First-principles data

Crystal, Symmetry, Theory, Remark, Formation energy from the elements [eV per atom]
tetragonal ordered Ge0.5Sn0.5Pb2C2, "I-4, No. 82", DFT-PBEsol, -, 1.17
CaAsS3, R-3, SCAN, doubtful: it includes the strain energy of another functional's geometry, -1.00
hexagonal LaScZn4, "P6/mmm, No. 191", DFT (r2SCAN), -, -0.42
K4CuP2S8, P-1, hybrid DFT (HSE06), -, -0.90
cubic NaLiTe, "F-43m, No. 216", AM05, -, -0.92
rhombohedral Pb3SnSe2Te2, "R3m, No. 160", DFT (LDA), doubtful: it includes the strain energy of another functional's geometry, -0.42
trigonal GaAl5N3As3, "P3m1, No. 156", PET-OMat-S (machine-learned potential), -, -0.52
cubic MgHfAg2, "Fm-3m, No. 225", hybrid DFT (HSE06), -, -0.04
cubic V2MoRu, "Fm-3m, No. 225", SG4, -, -0.26
tetragonal V6Mn4CoPd, "I4/mmm, No. 139", optB88-vdW, doubtful: it includes the strain energy of another functional's geometry, -0.10
In4AuCu, I422, SOGGA11, -, -0.13
rhombohedral CaVSb2, "R3m, No. 160", LAK, doubtful: it includes the strain energy of another functional's geometry, -0.38
orthorhombic MnReAl10, "Imm2, No. 44", AM05, -, -0.17
monoclinic Sr2GeS4, "P2_1/m, No. 11", hybrid DFT (HSE06), doubtful: it includes the strain energy of another functional's geometry, -1.53
tetragonal IrPt, "I4_1/amd, No. 141", hybrid DFT (HSE06), doubtful: it includes the strain energy of another functional's geometry, 0.07
MgLa2TiO6, R-3, DFT (LDA), -, -3.55